Computed values

Li3W(PO4)2 (space group C2/m) by r2SCAN+U → principal component of the electric field gradient at the tungsten site 9.03 ×10²¹ V/m², η of the EFG at W 0.73, principal component of the electric field gradient at the phosphorus site -2.64 ×10²¹ V/m², η of the EFG at P 0.01
lead aluminate (PbAl2O4) (space group Ama2, #40) by r2SCAN → principal component of the electric field gradient at the lead site -30.1 ×10²¹ V/m², η of the EFG at Pb 0.03, principal component of the electric field gradient at the aluminum site 0.94 ×10²¹ V/m², η of the EFG at Al 0.58, modulus of the aluminum nuclear quadrupole coupling e²Qq/h 3.33 MHz, highest zero-field quadrupole resonance frequency of the Al nuclei 0.945 MHz
PbY2I2 (space group P-3m1, #164) by r2SCAN+rVV10 → principal component of the electric field gradient at the lead site 0.93 ×10²¹ V/m², η of the EFG at Pb 0.00, principal component of the electric field gradient at the yttrium site 0.48 ×10²¹ V/m², η of the EFG at Y 0.00, principal component of the electric field gradient at the iodine site -3.00 ×10²¹ V/m², η of the EFG at I 0.00
MgPd9Bi2 (space group P4/mmm, #123) by r2SCAN → principal component of the electric field gradient at the magnesium site 0.21 ×10²¹ V/m², η of the EFG at Mg 0.00, modulus of the magnesium nuclear quadrupole coupling e²Qq/h 0.998 MHz, highest zero-field quadrupole resonance frequency of the Mg nuclei 0.299 MHz, principal component of the electric field gradient at the bismuth site 3.58 ×10²¹ V/m², η of the EFG at Bi 0.00
CsSb(AsO4)2 (space group P-3) by r2SCAN → principal component of the electric field gradient at the cesium site 7.87 ×10²¹ V/m², η of the EFG at Cs 0.00, modulus of the cesium nuclear quadrupole coupling e²Qq/h 0.653 MHz, highest zero-field quadrupole resonance frequency of the Cs nuclei 0.140 MHz, principal component of the electric field gradient at the antimony site -0.93 ×10²¹ V/m², η of the EFG at Sb 0.00
La2Pd4CuSn3 (space group P-4m2) by r2SCAN → principal component of the electric field gradient at the lanthanum site -2.89 ×10²¹ V/m², η of the EFG at La 0.37, modulus of the lanthanum nuclear quadrupole coupling e²Qq/h 14.4 MHz, highest zero-field quadrupole resonance frequency of the La nuclei 3.04 MHz, principal component of the electric field gradient at the copper site 3.80 ×10²¹ V/m², η of the EFG at Cu 0.00
Zr2Ta4Ga3C3 (space group C2/c, #15) by r2SCAN → principal component of the electric field gradient at the zirconium site 1.87 ×10²¹ V/m², η of the EFG at Zr 0.85, modulus of the zirconium nuclear quadrupole coupling e²Qq/h 7.97 MHz, highest zero-field quadrupole resonance frequency of the Zr nuclei 2.16 MHz
Ca4Al3CrSiBO14 (space group P1) by r2SCAN+U → principal component of the electric field gradient at the chromium site -1.22 ×10²¹ V/m², η of the EFG at Cr 0.62, modulus of the chromium nuclear quadrupole coupling e²Qq/h 4.43 MHz, highest zero-field quadrupole resonance frequency of the Cr nuclei 2.36 MHz, principal component of the electric field gradient at the silicon site -2.68 ×10²¹ V/m², η of the EFG at Si 0.08
Pd7Cu2Au3 (space group Fmmm, #69) by r2SCAN → principal component of the electric field gradient at the copper site -0.38 ×10²¹ V/m², η of the EFG at Cu 0.37, modulus of the copper nuclear quadrupole coupling e²Qq/h 2.02 MHz, highest zero-field quadrupole resonance frequency of the Cu nuclei 1.03 MHz
AcSI (space group R-3m) by r2SCAN+rVV10 → principal component of the electric field gradient at the actinium site 8.91 ×10²¹ V/m², η of the EFG at Ac 0.00, principal component of the electric field gradient at the sulfur site -0.64 ×10²¹ V/m², η of the EFG at S 0.00, modulus of the sulfur nuclear quadrupole coupling e²Qq/h 1.08 MHz, highest zero-field quadrupole resonance frequency of the S nuclei 0.541 MHz
Mg4RhPdSi2 (space group P-6m2, #187) by r2SCAN → principal component of the electric field gradient at the rhodium site 4.43 ×10²¹ V/m², η of the EFG at Rh 0.00, principal component of the electric field gradient at the palladium site 6.90 ×10²¹ V/m², η of the EFG at Pd 0.00, modulus of the palladium nuclear quadrupole coupling e²Qq/h 110 MHz, highest zero-field quadrupole resonance frequency of the Pd nuclei 33.0 MHz
YTa(PO4)2(SO4) (space group Cc, #9) by r2SCAN → principal component of the electric field gradient at the yttrium site 10.7 ×10²¹ V/m², η of the EFG at Y 0.38, principal component of the electric field gradient at the tantalum site -21.8 ×10²¹ V/m², η of the EFG at Ta 0.48, modulus of the tantalum nuclear quadrupole coupling e²Qq/h 1668 MHz, highest zero-field quadrupole resonance frequency of the Ta nuclei 349 MHz
CoGaWO6 (space group P4_2nm, #102) by r2SCAN+U → principal component of the electric field gradient at the cobalt site -1.49 ×10²¹ V/m², η of the EFG at Co 0.35, modulus of the cobalt nuclear quadrupole coupling e²Qq/h 15.2 MHz, highest zero-field quadrupole resonance frequency of the Co nuclei 3.21 MHz, principal component of the electric field gradient at the gallium site -0.90 ×10²¹ V/m², η of the EFG at Ga 0.97
delta′-LiAl3 by r2SCAN → principal component of the electric field gradient at the lithium site 0.00 ×10²¹ V/m², principal component of the electric field gradient at the aluminum site -0.36 ×10²¹ V/m², η of the EFG at Al 0.00, modulus of the aluminum nuclear quadrupole coupling e²Qq/h 1.26 MHz, highest zero-field quadrupole resonance frequency of the Al nuclei 0.378 MHz
Ta6RhPt5 (space group Immm) by r2SCAN → principal component of the electric field gradient at the rhodium site -5.63 ×10²¹ V/m², η of the EFG at Rh 0.01
SrBi2S4 (space group Cmcm, #63) by r2SCAN+rVV10 → principal component of the electric field gradient at the strontium site 5.54 ×10²¹ V/m², η of the EFG at Sr 0.38, modulus of the strontium nuclear quadrupole coupling e²Qq/h 40.8 MHz, highest zero-field quadrupole resonance frequency of the Sr nuclei 6.72 MHz, principal component of the electric field gradient at the bismuth site -12.2 ×10²¹ V/m², η of the EFG at Bi 0.05
CsPdGaF6 (space group P312, #149) by r2SCAN → principal component of the electric field gradient at the cesium site -11.2 ×10²¹ V/m², η of the EFG at Cs 0.00, modulus of the cesium nuclear quadrupole coupling e²Qq/h 0.933 MHz, highest zero-field quadrupole resonance frequency of the Cs nuclei 0.200 MHz, principal component of the electric field gradient at the gallium site 0.64 ×10²¹ V/m², η of the EFG at Ga 0.00
Cs3Na2I3Cl2 (space group I4/mmm) by r2SCAN+rVV10 → principal component of the electric field gradient at the sodium site 0.71 ×10²¹ V/m², η of the EFG at Na 0.00, modulus of the sodium nuclear quadrupole coupling e²Qq/h 1.77 MHz, highest zero-field quadrupole resonance frequency of the Na nuclei 0.887 MHz, principal component of the electric field gradient at the chlorine site -0.69 ×10²¹ V/m², η of the EFG at Cl 0.00
SrGaGe (space group P-6m2, #187) by r2SCAN → principal component of the electric field gradient at the strontium site 1.78 ×10²¹ V/m², η of the EFG at Sr 0.00, modulus of the strontium nuclear quadrupole coupling e²Qq/h 13.1 MHz, highest zero-field quadrupole resonance frequency of the Sr nuclei 2.19 MHz, principal component of the electric field gradient at the gallium site -1.19 ×10²¹ V/m², η of the EFG at Ga 0.00
Y3Mg3Pt2Al (space group P-62m, #189) by r2SCAN → principal component of the electric field gradient at the yttrium site 5.38 ×10²¹ V/m², η of the EFG at Y 0.49, principal component of the electric field gradient at the magnesium site 0.68 ×10²¹ V/m², η of the EFG at Mg 0.11, modulus of the magnesium nuclear quadrupole coupling e²Qq/h 3.27 MHz, highest zero-field quadrupole resonance frequency of the Mg nuclei 0.978 MHz
AgPdAs2O7 (space group C2) by r2SCAN → principal component of the electric field gradient at the silver site -6.33 ×10²¹ V/m², η of the EFG at Ag 0.90, principal component of the electric field gradient at the arsenic site 12.2 ×10²¹ V/m², η of the EFG at As 0.60, modulus of the arsenic nuclear quadrupole coupling e²Qq/h 91.9 MHz, highest zero-field quadrupole resonance frequency of the As nuclei 48.7 MHz
Y(CH3ON)2(HCO2)3 (space group C2, #5) by r2SCAN → principal component of the electric field gradient at the nitrogen site -5.33 ×10²¹ V/m², η of the EFG at N 0.25, modulus of the nitrogen nuclear quadrupole coupling e²Qq/h 2.63 MHz, highest zero-field quadrupole resonance frequency of the N nuclei 2.14 MHz, principal component of the electric field gradient at the yttrium site 2.48 ×10²¹ V/m², η of the EFG at Y 0.74
Li2TaNbO6 (space group R3, #146) by r2SCAN → principal component of the electric field gradient at the tantalum site 7.07 ×10²¹ V/m², η of the EFG at Ta 0.00, modulus of the tantalum nuclear quadrupole coupling e²Qq/h 542 MHz, highest zero-field quadrupole resonance frequency of the Ta nuclei 116 MHz, principal component of the electric field gradient at the niobium site 2.09 ×10²¹ V/m², η of the EFG at Nb 0.00
Pt5Cu3 (space group R-3m) by r2SCAN → principal component of the electric field gradient at the copper site 1.97 ×10²¹ V/m², η of the EFG at Cu 0.42, modulus of the copper nuclear quadrupole coupling e²Qq/h 10.5 MHz, highest zero-field quadrupole resonance frequency of the Cu nuclei 5.40 MHz
Co2PaO6 (space group P-31m, #162) by r2SCAN+U → principal component of the electric field gradient at the cobalt site -5.30 ×10²¹ V/m², η of the EFG at Co 0.21, modulus of the cobalt nuclear quadrupole coupling e²Qq/h 53.8 MHz, highest zero-field quadrupole resonance frequency of the Co nuclei 11.5 MHz, principal component of the electric field gradient at the oxygen site -8.04 ×10²¹ V/m², η of the EFG at O 0.07
Mg9Cu2Al3Si7 (space group P-6, #174) by r2SCAN → principal component of the electric field gradient at the aluminum site -0.72 ×10²¹ V/m², η of the EFG at Al 0.39, modulus of the aluminum nuclear quadrupole coupling e²Qq/h 2.55 MHz, highest zero-field quadrupole resonance frequency of the Al nuclei 0.745 MHz
Zr8C4O (space group P-4m2) by r2SCAN → principal component of the electric field gradient at the oxygen site 0.68 ×10²¹ V/m², η of the EFG at O 0.00, modulus of the oxygen nuclear quadrupole coupling e²Qq/h 0.423 MHz, highest zero-field quadrupole resonance frequency of the O nuclei 0.127 MHz
Na4PoSe (space group P4/mmm, #123) by r2SCAN+rVV10 → principal component of the electric field gradient at the selenium site -3.19 ×10²¹ V/m², η of the EFG at Se 0.00
Ta3Fe5B2 (space group P4/mbm, #127) by r2SCAN → principal component of the electric field gradient at the boron site -0.31 ×10²¹ V/m², η of the EFG at B 0.24, modulus of the boron nuclear quadrupole coupling e²Qq/h 0.301 MHz, highest zero-field quadrupole resonance frequency of the B nuclei 0.152 MHz
CuPtGaO4 (space group Imma, #74) by r2SCAN+U → principal component of the electric field gradient at the copper site -0.99 ×10²¹ V/m², η of the EFG at Cu 0.41, modulus of the copper nuclear quadrupole coupling e²Qq/h 5.26 MHz, highest zero-field quadrupole resonance frequency of the Cu nuclei 2.70 MHz, principal component of the electric field gradient at the gallium site -3.78 ×10²¹ V/m², η of the EFG at Ga 0.92
Ba2CaBi2 (space group Ibam, #72) by r2SCAN+rVV10 → principal component of the electric field gradient at the barium site -7.17 ×10²¹ V/m², η of the EFG at Ba 0.79, modulus of the barium nuclear quadrupole coupling e²Qq/h 40.9 MHz, highest zero-field quadrupole resonance frequency of the Ba nuclei 22.5 MHz, principal component of the electric field gradient at the calcium site 1.46 ×10²¹ V/m², η of the EFG at Ca 0.14
ZnNi9O10 (space group P-1, #2) by r2SCAN+U → principal component of the electric field gradient at the zinc site -0.154 ×10²¹ V/m², η of the EFG at Zn 0.39, modulus of the zinc nuclear quadrupole coupling e²Qq/h 0.453 MHz, highest zero-field quadrupole resonance frequency of the Zn nuclei 0.132 MHz